Simulation summary

Within r²SCAN, a (10-12) slab of W2ReC3 (tungsten rhenium carbide) [P-6m2] is found to have a γ_surf of 3.71 J/m^2.